[SCAN+rVV10] Ni₅AgIn₉ (space group P31m), cadmium atom occupying an indium lattice site (next to 1 Ag, 6 In and 4 Ni), 11.1% Cd: density of states within about 0.4 eV of the Fermi energy = 0.322 states/eV per atom
[HSE06 hybrid DFT] half-Heusler ZrPdGe (space group F-43m), (110) surface, 4.3 Å film: calculated minimum direct energy gap = 0.922 eV
[HSE06 hybrid DFT] Ge2Si (space group P-3m1), (10-10) surface, 13.7 Å film, hydrogen-capped: calculated minimum direct energy gap = 1.463 eV
[r2SCAN+SOC] SrPtGa₃ (100) (space group I4mm), 10.9 Å film (remark: doubtful: it includes the strain energy of another functional's geometry): E_surf = 0.98 J m⁻²
[rVV10] Hf₃Ti₂Se₁₀ (space group C2/m): softest optical mode frequency at q = 0 (negative if unstable) = -77.88 1/cm
[B1WC] Zr₂TiGeO₈ (space group I4̄), neutral zirconium self-interstitial, 24-atom cell: calculated largest energy gap near the Fermi level = 2.638 eV, calculated energy of the lowest unoccupied state relative to the highest occupied state = 1.708 eV, net magnetic moment of the simulation cell (spin only) = 0.000 μB, highest spin moment of any atom = 0.847 μB
[HSE06 hybrid DFT] MoIr₅Al₄ (101) (space group P4/mmm), 5.7 Å film (remark: doubtful: it includes the strain energy of another functional's geometry): E_surf = 3.02 J m⁻²
[r2SCAN meta-GGA] Pb₈S₄Te₃Se, nanosheet: me* = 0.26 m_e
[DFT (PBEsol)] YScInN₃ (001) (space group P4/nmm), 13.9 Å film: ionization energy = 3.17 eV
[HSE06 hybrid DFT] V₈Zn (space group I4/mmm): density of states within about 0.4 eV of the Fermi energy = 0.884 states/eV per atom
[DFT (PBEsol)] Y₄Se₃STe₂ (space group C2) (remark: doubtful): me* = 0.36 m_e
[DD-RSH-CAM] RbK₂IrH₆ (space group Fm3̄m): calculated largest energy gap near the Fermi level = 6.457 eV, calculated energy of the lowest unoccupied state relative to the highest occupied state = 6.457 eV